Computed values

* Pt(111)/BaO-terminated BaSnO3(001): r2SCAN+rVV10 vertical distance across the interface 2.51 Å
* Ag(111) on SiO2(100) (rutile structure): r2SCAN+rVV10 with HSE06 band edges electron injection barrier 2.16 eV; vs experimental value: Ag on SiO2 (amorphous): Schottky barrier for electrons = 4.07 eV (film, SiO2 electron affinity taken as 0.9 eV, C-V)
* P-3m1 La2O3(0001) on Im-3m Ta(111): r2SCAN+rVV10 (remark: an idealized interface; this method failed its lab check) clamped-ion inverse interface capacitance -2.3 m²/F, additional equivalent oxide thickness (EOT) with clamped ions -0.8 Å
* P-4m2 Si3Ge(112) [diamond structure (110)]/P-4m2 InGaP2(100) [zincblende (110)] heterojunction, lattice match 2: r2SCAN+rVV10 with HSE06 band edges (remark: not checked against measurements) valence band offset Ev(Si3Ge) − Ev(InGaP2) 0.35 eV, conduction band offset Ec(Si3Ge) − Ec(InGaP2) -0.60 eV
* 1L WS2/graphite interface: r2SCAN+rVV10 with HSE06 band edges (remark: this method failed a lab check: a barrier's change between two contacts, against spectra) electron injection barrier 0.718 eV, hole injection barrier 1.349 eV
* Nb(110) on CaTiO3(001) (orthorhombic perovskite structure): r2SCAN+rVV10 with HSE06 band edges electron injection barrier 0.01 eV
* vertical YOI/PbBi2Te4 heterostructure of monolayers: r2SCAN+rVV10 with HSE06 band edges (remark: this method failed a lab check: barrier for holes) valence band offset Ev(PbBi2Te4) − Ev(YOI) 1.321 eV
* Cmc21 SrBi2Ta2O9(110)/P-3m1 Ba3MgNb2O9(10-12) heterojunction: r2SCAN+rVV10 with HSE06 band edges valence band offset Ev(SrBi2Ta2O9) − Ev(Ba3MgNb2O9) -0.18 eV, conduction band offset Ec(SrBi2Ta2O9) − Ec(Ba3MgNb2O9) -0.71 eV